Simulation summary

According to PET-MAD-S 1.6+D3(BJ) (machine-learned potential), hexagonal barium dichloride (space group P6̄2m, hexagonal) has a relative energy E_rel (reference: Pnma structure) of 1.43 meV per atom.
According to LDA, tetragonal calcium difluoride (space group P4/mmm, tetragonal) (remark: doubtful: it includes the strain energy of another functional's geometry) has a relative energy E_rel (reference: Pnma structure) of 215.5 meV per atom.
According to PBE, ferroelectric LiTaO3 (space group R3c) has a relative energy E_rel (reference: Pnma structure) of -108.4 meV per atom.
According to r2SCAN, IrSi (space group F-43m) (remark: doubtful: it includes the strain energy of another functional's geometry) has a relative energy E_rel (reference: Pnma structure) of 516.9 meV per atom.
According to PBE, anatase titanium(IV) oxide has a relative energy E_rel (reference: Pnma structure) of -10.24 meV per atom.
At the SevenNet-l3i5 (machine-learned potential) level, monoclinic Al₂SiO₅ (space group C2/c, monoclinic) shows a relative energy E_rel (reference: Pnma structure) of 90.15 meV per atom.
According to PBEsol, cubic Co₂CaO₄ (space group Fd3̄m, cubic) has a relative energy E_rel (reference: Pnma structure) of 81.55 meV per atom.
According to LDA, hexagonal germanium(II) sulfide (space group P6₃mc, hexagonal) (remark: doubtful: it includes the strain energy of another functional's geometry) has a relative energy E_rel (reference: Pnma structure) of 205.8 meV per atom.